DFT results

When SrAg2GeS4 in I222 is calculated with DFT (PBEsol), the onset of strong absorption (10 per μm) is 2.292 eV, the reflectance at 589 nm is 29.61 %, the refractive index at 589 nm is 3.376, the extinction coefficient at 589 nm is 0.188, the refractive index at 193 nm is 2.102 and the extinction coefficient at 193 nm is 1.870.
We ran DFT (r2SCAN) on tetragonal InCd2NaS4 in I-42m and found that its onset of strong absorption (10 per μm) is 3.191 eV, its reflectance at 589 nm is 18.92 %, its refractive index at 589 nm is 2.538, its extinction coefficient at 589 nm is 0.062, its refractive index at 193 nm is 2.060 and its extinction coefficient at 193 nm is 1.346.